MgAlIn2 [I-4m2, No. 119], (001) biaxial strain, ε∥ = +3%, ε⊥ = 0
functional: hybrid DFT (HSE06)
avg. in-plane stress (+ = tension): 3.052 GPa

BaAl2Ge2O8 [P-3, No. 147]
functional: rigid-ion Morse (force field)
remark: without LO-TO splitting
highest optical phonon frequency at Γ: 968 1/cm

zinc-blende BeS [F-43m], +1% biaxial strain in the (110) plane
functional: DFT (PBEsol)
calculated smallest valence-to-conduction band gap at the same k-point: 5.404 eV

Zn2SnSiAs3P [P1, No. 1]
functional: hybrid DFT (HSE06)
enthalpy of formation: -0.28 eV per atom

MnIr2 [Cmmm, No. 65], +3.6% [010] uniaxial strain, lateral dimensions fixed
functional: DFT (r2SCAN)
mean NN distance: 2.680 angstrom
maximum distance from Ir to its first-shell neighbors: 2.809 angstrom

MgHg3ZnTe5 [R3m, No. 160]
functional: DFT (r2SCAN)
atomic volume: 33.8 A^3/atom

chalcopyrite CuAlS2, uniaxial strain ∥ [001]: +3%
functional: r2SCAN+D3(BJ)
minimum optical phonon frequency ω_min at the Γ point (imaginary modes negative): 84.03 1/cm
average high-frequency dielectric constant: 6.037
orientationally averaged refractive index in the long-wavelength limit: 2.457
linear birefringence (e-ray index minus o-ray index): 0.019
experiment: unstrained CuAlS2 (chalcopyrite, I-42d): refractive index = 2.4

Ba2CrO4 [I4/mmm]
functional: DFT (PBEsol)
near-Fermi-level density of states (DOS, window half-width ≈ 0.2 eV): 0.438 states/eV per atom
spin polarisation of the electronic states near the Fermi level: 98.49 %
G_Hill: 50.78 GPa
E_Hill: 132.9 GPa
C11: 184.1 GPa
C12: 115.6 GPa

Sr2Cr3As2O2 [I-4m2, No. 119], external pressure of 8 GPa
functional: HISS
calculated bandgap energy: 0.00 eV

In3BP3As [Amm2, No. 38]
functional: DFT (r2SCAN)
electron effective mass: 0.08 m_0

Ga2FeAsS3 [Cm, No. 8]
functional: SevenNet-0 (machine-learned potential)
remark: not the ground state
atomic volume: 23.1 A^3/atom

Ca2LaS3 [P-3m1]
functional: DFT (PBEsol)
bulk elastic modulus: 69 GPa

ordered Ge0.5Sn0.5O2 [Cmmm, No. 65]
functional: DFT (PBEsol)
calculated smallest valence-to-conduction band gap at the same k-point: 0.928 eV

Cd5ZnSSe5 [R3], +1% biaxial strain in the (0001) plane
functional: hybrid DFT (HSE06)
strain along the (0001) plane normal: -0.820 %

Mg6ZnS2Se5 [R3m, No. 160]
functional: DFT (r2SCAN)
density: 3.217 g/cm^3
mean NN distance: 2.495 angstrom
a-axis length: 4.116 angstrom
c lattice constant: 70.75 angstrom
average distance from the Mg site to its 4 nearest neighbors: 2.529 angstrom

CuAu-I Ga0.5Al0.5As, under biaxial strain of -0.75% in the (100) plane
functional: DFT (LDA)
calculated smallest valence-to-conduction band gap at the same k-point: 0.889 eV